Computed values

HSE06 ΔSCF predicts that an O atom (bonded to 1 Ga at 1.86 Å, 1 Hf at 2.08 Å and 1 In at 2.12 Å; 2.1 Å from the defect's centre; 1.8 Å into the amorphous InGa3Zn2O8 from the interface) at a Ga vacancy with added 3 H (charge +3; spin moment 1 μB; 2.4 Å into the amorphous InGa3Zn2O8 from the interface) in a stack of amorphous HfO2 on an amorphous InGa3Zn2O8 substrate (remark: atoms' shifts narrowly missed their lab check; one small model of the interface; the mean of any spin-split line; includes a wider rearrangement of the stack; an unsure alignment; atoms move off their sites) has a core-level O 1s binding-energy shift (relative to the mean line inside the amorphous InGa3Zn2O8 without the defect) of 0.73 eV.

optB86b-vdW on r2SCAN geometries predicts that a substitutional La impurity at the Mo site (La_{Mo}) in orthorhombic molybdenum hemicarbide (Mo2C) (Pbcn) (rich limits from the elemental reference phases or the onset of spontaneous vacancy formation, neglecting secondary compound phases) (remark: not checked against measurements) has a solution energy (Mo-rich, La from bulk La) of 3.08 eV and a solution energy (C-rich, La from bulk La) of 2.80 eV.

harmonic transition-state theory on rev-vdW-DF2 gives the elementary step CH3CH2OH* → CH3CH2O* + H* on Rh(111) precovered with 1.9 cyclopentadienyl groups per nm² (1.57 nm² surface supercell) (remark: this method missed its lab check on clean surfaces' barriers) a log10 of the forward rate constant in s⁻¹ (200 °C) of 7.8, a log10 of the forward rate constant in s⁻¹ (300 °C) of 8.7, a log10 of the forward rate constant in s⁻¹ (400 °C) of 9.2 and a log10 of the backward rate constant in s⁻¹ (300 °C, per site at unit coverages) of 6.4.

transition-state theory on rev-vdW-DF2//r2SCAN+rVV10 gives the etch step (*GeH)(*Si)2Si(OH) + HF(g) + H2O(g) → (*GeH)(*Si)SiF(OH) + *SiH + H2O(g) (HF breaking the Si-Si back bond, with H2O as the proton's relay) on Si0.5Ge0.5(100) with Si–OH and Ge–H on every dimer, alternating between the two sides of the row (central Si, starting bonds to O/Si/Si/Ge = 1.66/2.35/2.36/2.47 Å, dissociation of the 2.35 Å bond, 1.22 nm² per cell) (remark: r2SCAN+rVV10 missed its lab check on barriers; one random arrangement of the alloy; other bonds change too) a log10 of the rate constant of crossing the barrier in s⁻¹ (from the adsorbed state, 25 °C) of -10.0, a log10 of the rate constant of crossing the barrier in s⁻¹ (from the adsorbed state, 250 °C) of 0.0 and a log10 of the rate constant of crossing the barrier in s⁻¹ (from the adsorbed state, 600 °C) of 5.4.

PBEsol ΔSCF on r2SCAN+rVV10 geometries gives a Sn atom (bonded to 3 N, and to As of the surface) of intact adsorbed Sn(NMe2)4 on clean (110) surface of GaAs (adsorption density 0.74 nm⁻²) (remark: its lab check passed, but had no case like this; partly dissociated, with a bond stretched by over 18%; its calibration, in a metal, may not carry over) a core-level Sn 3d5/2 binding energy (from the vacuum level of the adsorbate-free surface, calibrated to one measured line) of 490.77 eV.

DD-r2SCAN gives the complex formed by O at an interstitial site and antisite Si on the C sublattice (O_{i}–Si_{C}) in 4H-carborundum (C_k site, net magnetic moment 1 μB when the charge is +3 and 0 μB when it is +2) (remark: one charge is never the lowest (negative U); such barriers missed their lab check, and real ones can be far lower) a classical capture barrier from the configuration-coordinate curves (hole capture at charge +2) of 0.03 eV and a Marcus capture barrier (hole capture at charge +2) of 0.04 eV.

r2SCAN on r2SCAN+rVV10 geometries predicts that a Hf atom (in C3H8HfN; bonded to N, and to 4 O of the surface) of the adsorbed product of the step O-H* + (O)2Hf(NEtMe)2* → (O)3Hf(NEtMe)* + HNEtMe (earlier: Hf(NEtMe)4 binds at O-H and loses NEtMe as HNEtMe, then the grafted group loses NEtMe as HNEtMe to another O-H) on hydroxylated monoclinic HfO2(001) surface (7.6 bridging OH/nm²) (adsorption density 0.95 nm⁻²) (remark: the product may have lower forms) has a Bader charge of Hf (ground state) of 2.51 e, a Bader charge of Hf (with the core hole, counting its charge) of 2.60 e and an adsorbate's gain of Bader electrons with the core hole (which overstates the charge transfer) of 0.56.

transition-state theory on r2SCAN+rVV10 gives an isolated Pb adatom on Ir(111) (remark: this method missed its lab check on barriers) a rate per path of hopping in the easiest direction (25 °C) of 2.2e+10 s⁻¹.

HSE06 gives substitutional N on an O site near the amorphous Al2O3/amorphous In3GaZn2O8 interface (distance to interface 1 = 0.1 Å, in a-In3GaZn2O8, nearest neighbors 1 × Al, 1 × Ga, 1 × In) (remark: one site in one model; the glass itself may hold the carrier; includes a wider rearrangement of the stack; an unsure charge correction; its depth differs with its charge; this method missed its lab check) a transition level above valence band of amorphous In3GaZn2O8 (+3/-1) of 2.08 eV, a transition level below conduction band of amorphous In3GaZn2O8 (+3/-1) of 0.18 eV, a transition level above valence band of amorphous Al2O3 (+3/-1) of 1.91 eV and a transition level below conduction band of amorphous Al2O3 (+3/-1) of 3.53 eV.

binary-encounter-Bethe (BEB) theory on Hartree-Fock orbitals with an ωB97M-V threshold gives gaseous Al(vinyl)3 (name: trivinylaluminium) (remark: not checked against measurements) a total electron-impact ionization cross section at 12 eV of 1.43 Å² and a total electron-impact ionization cross section at 15 eV of 3.65 Å².

PBEsol gives the band of the bend of OH bonded to In (mixed with the torsion of OH bonded to Si; Si-O stretch of OH bonded to In and Si; 2 modes per cell) at the reacting site before the step In-O-H* + HfCl4 → In-O-HfCl3* + HCl (earlier: InMe3 binds at O-H and loses Me as CH4, then H2O replaces the grafted group's Me with OH, releasing CH4 (twice)) on α-cristobalite SiO2(101) with 4.9 single silanols per nm² (1.6 nm² cell) (remark: not checked against measurements) an infrared intensity (per cell, field normal to the surface) of 18 km/mol.

r2SCAN on HSE06 geometries gives the complex formed by a substitutional Si impurity at the La site and a substitutional N impurity at the O site (Si_{La}–N_{O}) in A-type lanthanum sesquioxide (charge +1, spin 1/2, on the O site with 6 La at a mean 2.73 Å, about Cs symmetry, nucleus: N with 5 La at 2.41 to 2.75 Å, part of the defect and with the most spin) (remark: this charge is never the stable one; in a test radical the isotropic part was over 25% off the all-electron value) an isotropic ¹⁴N hyperfine coupling a of 41.3 MHz and an axial ¹⁴N hyperfine coupling b (A∥ = a + 2b) of 37.3 MHz.

r2SCAN predicts that orthorhombic iridium monosilicide (IrSi) (Pnma) (MnP-type cell with c > a > b, [010] shear loading on (101), otherwise stress-free) has a strain energy (at 1.4% shear strain) of 1.0 meV/atom, a strain energy (at 3.5% shear strain) of 6.1 meV/atom, a strain energy (at 7% shear strain) of 23.8 meV/atom, a strain energy (at 10.5% shear strain) of 50.8 meV/atom and a strain energy (at 14% shear strain) of 82.6 meV/atom.

r2SCAN+rVV10 predicts that a gain peak (mostly the symmetric C-H stretch of CH2 bonded to C and S) in the infrared difference spectrum (after less before, reacting groups only, field normal to the surface, 20 cm-1 line width) of the step EtSH → SEt* + H* (EtSH dissociates at a bond to H) on clean Co(0001) (0.8 nm² supercell) (remark: such values missed their lab check in r2SCAN+rVV10; the product may have lower forms) has a harmonic wavenumber of 3044 cm-1.

HSE06 predicts that interstitial O atom in the vicinity of the a-HfO2/a-In2O3 interface (interface 2, depth 0.3 Å into a-HfO2, CN(Hf) = 1 and CN(O) = 2 for charge +2, CN(Hf) = 3 for charge -2) (remark: one site in one model; its depth differs with its charge) has a net spin moment (charge state -2) of 0.00 μB, a length of the O atom's shortest bond, to Hf (charge state -2) of 2.018 Å and an intrinsic atomic orbital (IAO) charge of the O atom (charge state -2) of -0.73 e.

PBEsol + non-self-consistent spin-orbit coupling on rescaled r2SCAN geometries predicts that a free-standing 3.02 nm thick (0001) film of MoP (P-6m2) (19 atomic layers, both faces Mo-terminated, with 5.5 O atoms/nm² adsorbed in an ordered layer on the top face, 300 K, current along [1-100]) (remark: not checked against measurements) has a ballistic conductance per width of 22.1 G₀/nm, a ballistic conductance per cross-sectional area of 0.570 ×10¹⁵ S/m², a ratio to the bulk's ballistic conductance per area of 0.920, a ratio to the bulk's conductivity (at the same constant relaxation time) of 0.641 and a ratio to the clean film's ballistic conductance (along the same crystal direction) of 0.917.

RPBE predicts that a lone Co adatom at a square-microfaceted A step on Os(0001) has an energy at the step's foot relative to the terrace of -1.007 eV.

r2SCAN on HSE06 geometries gives S on Si's site in diamond cubic Si (Fd-3m) (charge +1, spin 1/2, about Td symmetry, nucleus: Si with 4 Si at 2.35 to 2.36 Å, 3.86 Å from the atom with the most spin, mean of 12 alike) a net spin on the atom (in its Voronoi cell) of 0.006 electrons.

rev-vdW-DF2 gives surface-bound AlCl3 on aluminum-terminated NiAl(100) a zero-point energy change on adsorption of 0.01 eV, a net Bader charge on the adsorbate of -1.40 e, a work function change on adsorption (one adsorbate per 1.0 nm²) of 0.68 eV and a highest harmonic wavenumber of the adsorbate of 526 cm-1.

G0W0@ωB97X-D3(BJ)//ωB97X-D3(BJ) gives gaseous TaS2 (name: tantalum disulfide) (remark: not checked against measurements) a binding energy of occupied level 7 (counted from the highest, with levels of like energy grouped) of 11.3 eV, a binding energy of occupied level 8 (counted from the highest, with levels of like energy grouped) of 20.1 eV and a binding energy of occupied level 9 (counted from the highest, with levels of like energy grouped) of 20.3 eV.

rev-vdW-DF2 predicts that the band of the symmetric Ru-C stretch of CH bonded to two C and Ru (one mode per cell) at the reacting site after the step RuCp2 → Ru(C5H5)* + C5H5* on bare Al(111) (1.1 nm² cell) (remark: not checked against measurements; the product may have lower forms) has an infrared intensity (per cell, field normal to the surface) of 0.0 km/mol.

RPBE-D3//r2SCAN+rVV10 predicts that H2 adsorbed on fluorinated bixbyite Y2O3(111) with 3.1 bridging F per nm² (molecular adsorption, coverage 0.52 nm⁻²) (remark: not checked against measurements) has an adsorption energy (negative if bound) of -0.15 eV.

LDA gives an α-In2Se3-type monolayer of AlGaSSe2 (Se-Al-S-Ga-Se from the bottom) (the polar form is the one with its fourfold metal below, in the reversed form with its fourfold metal above, on the polar form's lattice) (remark: not checked against measurements) a computed band gap of 1.23 eV.

rev-vdW-DF2 gives the band of the Si-N stretch of NH bonded to Ru and Si (one mode per cell) at the reacting site after the step N-H* + Ru(EtCp)(dmpd) → N-Ru(EtCp)* + Hdmpd (dmpd = 2,4-dimethylpentadienyl) on β-Si3N4(0001) with 6.0 NH2 and 6.0 NH per nm² (1.5 nm² cell) (remark: such values missed their lab check in r2SCAN+rVV10; the product may have lower forms) a harmonic wavenumber of 866 cm-1.